Simulation summary

The (001) surface of HfMoGe [Pnma] (8.3 Å film) was studied in PBEsol, where its E_surf equals 2.38 J/m2. Within SevenNet-l3i5 (machine-learned potential), Cs2TeI4(101) surface [I4/mmm] (12.9 Å thick) is found to have an E_surf of 0.03 J/m2. Ag2CdSiSeTe3(010) surface [Cm] (17.5 Å thick) was studied in PET-OMat-S+D3(BJ) (machine-learned potential), where its E_surf equals 0.50 J/m2. Within HSE06, Mg4Au3Ga(110) surface [P4/mmm] (6.9 Å thick) (remark: doubtful: it includes the strain energy of another functional's geometry) is found to have an E_surf of 0.81 J/m2. The (11-20) surface of VCo2NiSi5 [P3m1] (3.8 Å film) was studied in HSE06 (remark: doubtful: it includes the strain energy of another functional's geometry), where its E_surf equals 2.06 J/m2. Pt3Pd2Ga(010) surface [C2/m] (4.2 Å thick) was studied in PET-MAD-S 1.6 (machine-learned potential), where its E_surf equals 1.85 J/m2. Within SOGGA, MgYAl(10-10) surface [P6_3/mmc] (13.1 Å thick) is found to have an E_surf of 1.62 J/m2. MgLaRhSi2(100) surface [I-4m2] (8.2 Å thick) was studied in PET-OMat-S (machine-learned potential), where its E_surf equals 1.19 J/m2. Within optB88-vdW, the (100) surface of In2Ga3P5 [I-4m2] (7.9 Å film) (remark: doubtful: it includes the strain energy of another functional's geometry) is found to have an E_surf of 0.82 J/m2. Within PBEsol, the (001) surface of Sr5Ca2 [C2/c] (10.6 Å film) is found to have an E_surf of 0.50 J/m2. ScAlGe(100) surface [Cmcm] (9.8 Å thick) was studied in HSE06 (remark: doubtful: it includes the strain energy of another functional's geometry), where its E_surf equals 1.32 J/m2. Hf5Ru4Co(110) surface [P4/mmm] (6.8 Å thick) was studied in HSE06 (remark: doubtful: it includes the strain energy of another functional's geometry), where its E_surf equals 2.50 J/m2. Pd5Cu2Sb(100) surface [I4/mmm] (10.1 Å thick) was studied in r2SCAN+SOC (remark: doubtful: it includes the strain energy of another functional's geometry), where its E_surf equals 1.48 J/m2. The (001) surface of BaY3Ru [Pmma] (13.3 Å film) was studied in HISS (remark: doubtful: it includes the strain energy of another functional's geometry), where its E_surf equals 0.56 J/m2. Au3Sn2Bi(100) surface [P2_1/m] (14.4 Å thick) was studied in PBEsol, where its E_surf equals 0.50 J/m2. SrCuSF(100) surface [P4/nmm] (5.8 Å thick) was studied in PET-MAD-S 1.6 (machine-learned potential), where its E_surf equals 0.76 J/m2. Within MACE-MPA-0 (machine-learned potential), NbRu4CuAl4(010) surface [Amm2] (6.3 Å thick) is found to have an E_surf of 1.95 J/m2. Within HSE06, RbHg2InTe4(010) surface [I222] (8.8 Å thick) is found to have an E_surf of 0.07 J/m2. Hg2SeTe(110) surface [I-42d] (4.5 Å thick) was studied in PBEsol, where its E_surf equals 0.15 J/m2. Within PET-MAD-S 1.6 (machine-learned potential), antimony telluride(100) surface [Fdd2] (9.9 Å thick) is found to have an E_surf of 0.24 J/m2. The (110) surface of Cr3Pd2 [I4/mmm] (3.9 Å film) was studied in r²SCAN, where its E_surf equals 2.12 J/m2. Within EAM (force field), NiCu2Al2(010) surface [Cm] (7.1 Å thick) is found to have an E_surf of 1.43 J/m2. cadmium cyanamide(110) surface [I-42d] (10.3 Å thick) was studied in PBEsol, where its E_surf equals 0.30 J/m2. Within MACE-MPA-0 (machine-learned potential), Ba2Sr3Ca4(001) surface [C2/m] (8.6 Å thick) is found to have an E_surf of 0.35 J/m2. Within HSE06, TaNbW6(100) surface [Imm2] (7.9 Å thick) (remark: doubtful: it includes the strain energy of another functional's geometry) is found to have an E_surf of 4.21 J/m2. Within PET-OMAD-S (machine-learned potential), InGa4NAs4(010) surface [Cm] (3.9 Å thick) is found to have an E_surf of 0.43 J/m2. ScNbC2(11-20) surface [P6_3/mmc] (6.4 Å thick) was studied in PBEsol, where its E_surf equals 2.84 J/m2. Within r²SCAN, the (010) surface of Cd2ZnWO6 [P21/c] (8.2 Å film) is found to have an E_surf of 1.04 J/m2. CuBiSF2(110) surface [Cmcm] (14.7 Å thick) was studied in PBEsol, where its E_surf equals 0.31 J/m2. Ta2WMo(110) surface [P4/mmm] (6.8 Å thick) was studied in WC (remark: doubtful: it includes the strain energy of another functional's geometry), where its E_surf equals 3.31 J/m2. CoPdNi2(11-20) surface [R3m] (7.7 Å thick) was studied in PBEsol, where its E_surf equals 2.30 J/m2. Y3NiGa3Sn2(10-10) surface [P-62m] (6.2 Å thick) was studied in SevenNet-0 (machine-learned potential), where its E_surf equals 0.85 J/m2.